Simulation summary

ωB97M-V/SMD//B3LYP-D4 with no outer waters gives Zr(HPO$_{4}$)(OH)(H$_{2}$O)$_{4}$⁺ (aq) (pentagonal bipyramidal, singlet, ligand bound by 2 phosphoryl O, protonated at phosphoryl O; ligand, in any protonation state: phosphate) a min. WBO(Zr–O_phosphoryl) of 0.55, a maximum Wiberg bond index between Zr and ligand phosphoryl O of 0.56, a WBI(Zr–OH) of 1.09, a minimum zirconium–water Wiberg bond index of 0.32 and a largest Zr–water Wiberg bond order of 0.37.